{"formula": "hydroxylated α-quartz SiO2(0001) surface with a geminal silanol density of 9.7 OH/nm²", "case": "etch step (*O)2SiF(OH) + HF(g) → (*O)SiF2(OH) + *OH (HF breaking the Si-O back bond), cell area 1.44 nm²", "xc": "r²SCAN+rVV10", "remark": "not checked against measurements", "adsorption energy before reaction (negative if bound) [eV]": -0.57, "reaction energy (from the separated reactants to the product) [eV]": -0.13, "reaction energy (from the separated reactants to the product, at the best site found) [eV]": -0.40}
{"formula": "hydroxylated α-Al2O3(0001) with 15.3 bridging OH/nm²", "case": "reaction O-H* + TiCl4 → O-TiCl3* + HCl (first ligand exchange), surface supercell of 1.37 nm²", "xc": "RPBE//r²SCAN+rVV10", "remark": "not checked against measurements", "adsorption energy before reaction (negative if bound) [eV]": 0.35, "reaction energy (from the separated reactants to the separated products) [eV]": 0.45, "reaction energy (from the separated reactants to the separated products, at the best site found) [eV]": -0.14, "reaction energy (from the separated reactants to the adsorbed products, before desorption) [eV]": 0.35, "desorption energy of the gaseous product [eV]": 0.10}
{"formula": "a-InGaZnO4 with 6.9 OH/nm²", "case": "reaction O-Sn(OMe)3* + H2O → O-Sn(OH)(OMe)2* + MeOH (co-reactant's ligand exchange; following O-H* + Sn(OMe)4 → O-Sn(OMe)3* + MeOH; the grafted Sn is bonded to one O and one OH of the surface), surface supercell of 1.16 nm²", "xc": "ωB97M-V//r²SCAN+rVV10", "remark": "not checked against measurements; one patch of a glass that a learned potential made", "adsorption energy before reaction (negative if bound) [eV]": -1.02, "reaction energy (from the separated reactants to the separated products) [eV]": 0.25, "reaction energy (from the separated reactants to the separated products, at the best site found) [eV]": 0.00, "reaction energy (from the separated reactants to the adsorbed products, before desorption) [eV]": -0.65, "desorption energy of the gaseous product [eV]": 0.90}
{"formula": "clean Ge(001)-2×1, strained by −3.0% in its plane", "case": "reaction AsH3(g) → AsH2* + H* (dissociative adsorption) at the two atoms of one dimer (bare Ge and bare Ge), 2.41 nm² cell", "xc": "RPBE//r²SCAN+rVV10", "remark": "not checked against measurements", "adsorption energy before reaction (negative if bound) [eV]": -0.17, "reaction energy (from the separated reactants to the product) [eV]": -0.93}
{"formula": "hydrogen-covered silicon (001) 2×1 surface", "case": "reaction SnCl4(g) + H* → SnCl3* + HCl(g) (exchange with a surface group; the two bonds swap partners) at a surface Ge atom next to Ge, surface supercell of 2.36 nm²", "xc": "rev-vdW-DF2//r²SCAN+rVV10", "remark": "not checked against measurements", "adsorption energy before reaction (negative if bound) [eV]": -0.35}
{"formula": "clean InP(110)", "case": "reaction SiH4(g) → SiH3* + H* (dissociative adsorption; SiH3 goes to the P atom and H to the In atom) at two top atoms that surface each other across a trough (bare In and bare P), 1.47 nm² cell", "xc": "RPBE//r²SCAN+rVV10", "remark": "not checked against measurements", "adsorption energy before reaction (negative if bound) [eV]": 0.10, "reaction energy (from the separated reactants to the product) [eV]": 0.25}
{"formula": "bare rutile TiO2(110)", "case": "etch step SOCl2(g) → Cl (on 1 Ti) + SOCl (on 1 O and 1 Ti) (SOCl2 breaking its S-Cl bond), 1.15 nm² cell", "xc": "RPBE//r²SCAN+rVV10", "remark": "not checked against measurements; sensitive to the slab's thickness", "adsorption energy before reaction (negative if bound) [eV]": 0.28, "reaction energy (from the separated reactants to the product) [eV]": -0.41}
{"formula": "Si(100)-(2×1) surface with every surface dimer terminated by one Br per atom", "case": "etch step (*Si)2(*SiBr)SiBr + Br(g) → (*Si)(*SiBr)SiBr2 + *Si• (Br• breaking the Si-Si back bond), cell area 1.18 nm²", "xc": "rev-vdW-DF2//r²SCAN+rVV10", "remark": "not checked against measurements; without the halogen atom's spin-orbit coupling", "adsorption energy before reaction (negative if bound) [eV]": -0.46}
{"formula": "β-Si3N4(0001) with 6.0 NH2 and 6.0 NH per nm²", "case": "etch step (*N)2Si(OH)2 + HCOOH(g) → (*N)Si(OCHO)(OH)2 + *NH (HCOOH breaking the Si-N back bond; once the site has reacted with 1 H2O; the site also has a dative bond to *NH2), 1.50 nm² cell", "xc": "ωB97M-V//r²SCAN+rVV10", "remark": "not checked against measurements", "adsorption energy before reaction (negative if bound) [eV]": -0.68, "reaction energy (from the separated reactants to the product) [eV]": -0.96}
{"formula": "bare c(4×4)β-reconstructed GaAs(001) surface", "case": "reaction SiH4(g) → SiH3* + H* (dissociative adsorption) at the two atoms of one dimer (bare As and bare As), dimer located midway along its block, lateral cell area 1.28 nm²", "xc": "HSE06-D3(BJ)//r²SCAN+rVV10", "remark": "not checked against measurements", "adsorption energy before reaction (negative if bound) [eV]": -0.38}
{"formula": "adsorbate-free W(110)", "case": "reaction N2H4 → NH2* + NH2* (dissociative adsorption), surface supercell of 1.13 nm²", "xc": "rev-vdW-DF2//r²SCAN+rVV10", "remark": "not checked against measurements", "adsorption energy before reaction (negative if bound) [eV]": -1.84, "reaction energy (from the separated reactants to the product) [eV]": -4.02, "reaction energy (from the separated reactants to the product, at the best site found) [eV]": -4.58}
{"formula": "LaF3 (0001)", "case": "ligand transfer F* + AlCl(CH3)2 → CH3* + AlFCl(CH3), which hands CH3 to a top La atom (originally bonded to 9 F), cell area 1.33 nm²", "xc": "ωB97M-V//r²SCAN+rVV10", "remark": "not checked against measurements", "adsorption energy before reaction (negative if bound) [eV]": -1.93, "reaction energy (from the separated reactants to the separated products) [eV]": 1.04, "reaction energy (from the separated reactants to the adsorbed products, before desorption) [eV]": 0.24, "desorption energy of the gaseous product [eV]": 0.79}
{"formula": "hydroxylated wurtzite ZnO(0001), with 5.6 bridging OH per nm²", "case": "reaction O-H* + Sn(tBu)(NMe2)3 → O-Sn(tBu)(NMe2)2* + HNMe2 (first ligand exchange), 1.08 nm² cell", "xc": "rev-vdW-DF2//r²SCAN+rVV10", "remark": "not checked against measurements; the polar slab has an unscreened field", "adsorption energy before reaction (negative if bound) [eV]": -1.53, "reaction energy (from the separated reactants to the separated products) [eV]": -1.63, "reaction energy (from the separated reactants to the separated products, at the best site found) [eV]": -1.69, "reaction energy (from the separated reactants to the adsorbed products, before desorption) [eV]": -2.05, "desorption energy of the gaseous product [eV]": 0.42}
{"formula": "hydrogen-covered 4H-SiC(11-20)", "case": "reaction SiH3(g) + H* → SiH4(g) (abstraction by a radical) at a surface Si atom, surface supercell of 1.07 nm²", "xc": "rev-vdW-DF2//r²SCAN+rVV10", "remark": "not checked against measurements", "adsorption energy before reaction (negative if bound) [eV]": -0.21, "reaction energy (from the separated reactants to the separated products) [eV]": -0.13, "reaction energy (from the separated reactants to the adsorbed products, before desorption) [eV]": -0.31, "desorption energy of the gaseous product [eV]": 0.18}
{"formula": "ZrO2(-111) (monoclinic, fluorinated surface, 18.0 F/nm²)", "case": "ligand transfer F* + HBr → Br* + HF, which hands Br to a top Zr atom (originally bonded to 5 F and 3 O), cell area 1.33 nm²", "xc": "r²SCAN+rVV10", "remark": "not checked against measurements; the starting site has a lower form; the surface is metastable, as it has a lower form", "adsorption energy before reaction (negative if bound) [eV]": -0.36}
{"formula": "chlorinated monoclinic HfO2(-111), with 2.3 terminal Cl and 6.9 bridging Cl per nm²", "case": "etch step *HfCl3 + HCl(g) → *HfCl3-Cl + H (on 1 O) (HCl splitting its H-Cl bond), 1.31 nm² cell", "xc": "HSE06-D3(BJ)//r²SCAN+rVV10", "remark": "not checked against measurements; includes the strain of a crowded layer", "adsorption energy before reaction (negative if bound) [eV]": -0.32, "reaction energy (from the separated reactants to the product) [eV]": 0.85}
{"formula": "clean GaN(10-10) with its in-plane lattice constants changed by −3.0%", "case": "reaction Ga(CH3)3(g) → Ga(CH3)2* + CH3* (dissociative adsorption; Ga(CH3)2 goes to the N atom and CH3 to the Ga atom) at two bonded surface atoms (bare Ga and bare N), surface supercell of 1.24 nm²", "xc": "r²SCAN+rVV10", "remark": "not checked against measurements", "adsorption energy before reaction (negative if bound) [eV]": -1.84, "reaction energy (from the separated reactants to the product) [eV]": -2.69}
{"formula": "adsorbate-free Rh(111)", "case": "reaction H2O → OH* + H* (dissociative adsorption), surface supercell of 0.99 nm²", "xc": "rev-vdW-DF2//r²SCAN+rVV10", "remark": "not checked against measurements; its electronic state is in doubt; r2SCAN+rVV10's magnetism here may be an artefact", "adsorption energy before reaction (negative if bound) [eV]": -0.50, "reaction energy (from the separated reactants to the product) [eV]": -0.47, "reaction energy (from the separated reactants to the product, at the best site found) [eV]": -0.51}
{"formula": "NiCl2(10-14)", "case": "ligand transfer Cl* + HCOOH → HCOO* + HCl, which hands HCOO to a top Ni atom (originally bonded to 5 Cl), 1.44 nm² cell", "xc": "HSE06-D3(BJ)//r²SCAN+rVV10", "remark": "not checked against measurements", "adsorption energy before reaction (negative if bound) [eV]": -0.89, "reaction energy (from the separated reactants to the separated products) [eV]": 0.52, "reaction energy (from the separated reactants to the adsorbed products, before desorption) [eV]": 0.27, "desorption energy of the gaseous product [eV]": 0.25}
{"formula": "clean (10-10)-oriented In0.25Ga0.75N surface", "case": "reaction NH3(g) → NH2* + H* (dissociative adsorption; NH2 goes to the Ga atom and H to the N atom) at two bonded surface atoms (bare Ga and bare N), surface supercell of 1.39 nm²", "xc": "r²SCAN+rVV10", "remark": "not checked against measurements; one random arrangement of the alloy", "adsorption energy before reaction (negative if bound) [eV]": -1.62, "reaction energy (from the separated reactants to the product) [eV]": -2.01}
{"formula": "TiN(111), with a full layer of NH in the places of the next N", "case": "reaction N-H* + Hf(NMe2)4 → N-Hf(NMe2)3* + HNMe2 (first ligand exchange), surface supercell of 0.93 nm²", "xc": "r²SCAN+rVV10", "remark": "not checked against measurements", "adsorption energy before reaction (negative if bound) [eV]": -0.93, "reaction energy (from the separated reactants to the separated products) [eV]": -0.92, "reaction energy (from the separated reactants to the separated products, at the best site found) [eV]": -1.50, "reaction energy (from the separated reactants to the adsorbed products, before desorption) [eV]": -0.29}